monoclinic ZrO2 (space group P21/c), Au on Zr's site, net spin 1 μB at charge -2 and 0 μB at charge -3, in a metastable form at charge -3 by DFT-r2SCAN (remark: the host also self-traps holes; such values missed their lab check) => 0 K emission peak width (FWHM) for capture of a VBM hole by the -3 charge state 0.48 eV